Q: What does r²SCAN+rVV10 give for Zn_6/4H-SiC(0001) with each topmost Si atom capped by one H (most stable three-dimensional or standing geometry)?
A: The minimum Zn–Zn distance within the cluster is 2.55 angstrom, the minimum distance to surface H atoms is 2.66 angstrom, the net Bader charge of the cluster is 0.09 e, the total Hirshfeld spin moment of the cluster is 0.0 Bohr magnetons and the binding energy of the cluster to the surface, relative to the free cluster in the same frozen geometry (positive if bound) is 0.64 eV.

Q: What does GGA-PBEsol give for 3-atom Zn cluster on the Ti(0001) surface (most stable three-dimensional or standing geometry) (remark: the program warned about an electronic state; the slab's magnetism may be an artefact)?
A: The minimum Zn–Zn distance within the cluster is 2.52 angstrom, the minimum distance to surface Ti atoms is 2.61 angstrom, the total Hirshfeld spin moment of the cluster is 0.0 Bohr magnetons and the binding energy of the cluster to the surface, relative to the free cluster in the same frozen geometry (positive if bound) is 4.04 eV.

Q: What does r²SCAN+rVV10 give for Zn_3 cluster on graphene (minimum-energy surface-parallel geometry)?
A: The minimum Zn–Zn distance within the cluster is 2.71 angstrom, the minimum distance to surface C atoms is 3.48 angstrom, the net Bader charge of the cluster is 0.05 e, the total Hirshfeld spin moment of the cluster is 0.0 Bohr magnetons and the binding energy of the cluster to the surface, relative to the free cluster in the same frozen geometry (positive if bound) is 0.47 eV.

Q: What does GGA-PBEsol give for 6-atom Zn cluster on the Rh(111) surface (most stable three-dimensional or standing geometry)?
A: The minimum Zn–Zn distance within the cluster is 2.47 angstrom, the minimum distance to surface Rh atoms is 2.49 angstrom, the net Bader charge of the cluster is 1.24 e, the total Hirshfeld spin moment of the cluster is 0.0 Bohr magnetons and the binding energy of the cluster to the surface, relative to the free cluster in the same frozen geometry (positive if bound) is 10.62 eV.